Calculated properties

Formula, Symmetry, System, Theory, Result
L10 NiZn, -, -, r²SCAN, ρ 8.90 g/cm3; energy relative to competing phases -50 meV atom⁻¹; cohesive energy of the solid 3.29 eV per atom; density of states at the Fermi energy 0.27 per eV per atom
Pr₆SiP₄, Cmcm, -, r²SCAN+rVV10, volume 28 Å^3/atom
SrZrO3, R3m, -, r²SCAN+rVV10, electron DOS mass 1.48 m0; hole density-of-states effective mass 3.18 m0; minimum interband spacing to the next-higher band over near-edge electron states 0.00 eV; electron effective mass in the lightest direction 0.68 m0; electron effective mass in the heaviest direction 0.75 m0; absolute CBM offset between spin channels 0.00 eV
SbTe2, P-3m1, -, rev-vdW-DF2, volume 32 Å^3/atom
Ag₇V₁₈O₄₈, P1, -, r²SCAN+U, ΔEf -2.0 eV per atom
B1 CaS, -, ion: Sb3+, "r²SCAN with spin-orbit coupling, ΔSCF scaled to measurement", Sb³⁺ ¹S_0 → ³P_1 absorption energy 3.22 eV; emission energy Eem of trivalent antimony 2.34 eV
BiAlO3, Pcca, -, r²SCAN, volume 13 Å^3/atom
TiTa₃Si₂, Fmm2, -, r²SCAN, volume 16 Å^3/atom
MgCd4O5, P3m1, -, r²SCAN, ΔEf -1.5 eV per atom
HgZn₂S₃, Fdd2, -, G₀W₀@r²SCAN (with r²SCAN's spin-orbit coupling added), calculated minimum direct band gap (G0W0+SOC) 2.26 eV; calculated difference between the direct and fundamental band gaps (G0W0+SOC) 0.00 eV
ST12 Ge, -, -, HSE06, ΔEf 0.2 eV per atom
In₃Se₄, R3̄m, -, r²SCAN+rVV10, sliding barrier ΔE_slide 1.63 meV/Å^2; sliding energy barrier (higher value if there are two interlayer gaps) 1.63 meV/Å^2